With r²SCAN+rVV10, we obtain for monoclinic Bi3SbTe6 (#8) (remark: doubtful: it includes the strain energy of another functional's geometry) an energy of mixing ΔE_mix (reference states: Bi2Te3 and Sb2Te3, both in space group R3m) of 1.241 meV/atom.